At the HSE06 level, an As atom (bonded to 2 Ga at 2.43 to 2.52 Å and 2 In at 2.64 to 2.66 Å; 4.0 Å from the defect's centre; 4.9 Å into the In0.5Ga0.5As from the interface) at an As vacancy (charge +1; 4.8 Å into the In0.5Ga0.5As from the interface) in a stack of cation-terminated In0.5Ga0.5As(001) capped with Al2O3 (remark: one small model of the interface; the alloy is an ordered stand-in) shows an arsenic partial atomic charge (IAO scheme, ground state) of -0.16 e.